First-principles data

## corundum (Al<sub>2</sub>O<sub>3</sub>), substitutional yttrium on the aluminum site paired with substitutional carbon on the oxygen site, charge -1, spin 1/2, about C1 symmetry, nucleus: O with 3 Al at 1.81 to 1.95 Å and 1 Y at 2.12 Å, 4.2 Å from the atom with the most spin
hybrid DFT (HSE06) results
local p-channel spin population (PAW-sphere projection): 0.012 electrons

## monoclinic HfO<sub>2</sub>, substitutional silicon on the hafnium site paired with substitutional lutetium on the hafnium site, charge 0, spin 1/2, about C1 symmetry, nucleus: O with 1 Si at 1.74 Å, 1 Hf at 2.24 Å and 1 Lu at 2.85 Å, 2.12 Å from the atom with the most spin
hybrid DFT (HSE06) results
remark: a lower, rearranged state exists
local p-channel spin population (PAW-sphere projection): 0.409 electrons

## β-Ga<sub>2</sub>O<sub>3</sub> (C2/m, monoclinic), vacancy on the oxygen sublattice paired with substitutional lithium on the gallium site, charge -1, spin 1/2, on the O site with 3 Ga at a mean 1.91 Å and the Ga site with 6 O at a mean 2.00 Å, about C1 symmetry, nucleus: O with 3 Ga at 1.85 to 1.94 Å, 1.85 Å from the atom with the most spin
hybrid DFT (HSE06) results
remark: this charge is never the stable one
local p-channel spin population (PAW-sphere projection): 0.046 electrons

## monoclinic ZrO<sub>2</sub> (P2<sub>1</sub>/c, monoclinic), substitutional tantalum on the zirconium site paired with substitutional nitrogen on the oxygen site, charge +1, spin 1/2, on the O site with 3 Zr at a mean 2.09 Å, about C1 symmetry, nucleus: O with 1 Ta at 2.20 Å and 3 Zr at 2.20 to 2.30 Å, 2.84 Å from the atom with the most spin
hybrid DFT (HSE06) results
remark: this charge is never the stable one
local p-channel spin population (PAW-sphere projection): 0.018 electrons

## w-AlN, vacancy on the aluminum sublattice paired with substitutional silicon on the aluminum site, charge 0, spin 1, about C1 symmetry, nucleus: N with 3 Al at 1.87 to 1.89 Å, with the most spin
hybrid DFT (HSE06) results
local p-channel spin population (PAW-sphere projection): 0.507 electrons

## HfZrO<sub>4</sub> (Pc, monoclinic), substitutional silicon on the hafnium site paired with substitutional gallium on the hafnium site, polar orthorhombic phase, Hf and Zr in alternate (001) planes, charge 0, spin 1/2, about C1 symmetry, nucleus: O with 1 Ga at 1.89 Å, 1 Zr at 2.15 Å and 1 Hf at 2.22 Å, 2.99 Å from the atom with the most spin
hybrid DFT (HSE06) results
remark: a lower, rearranged state exists
local p-channel spin population (PAW-sphere projection): 0.014 electrons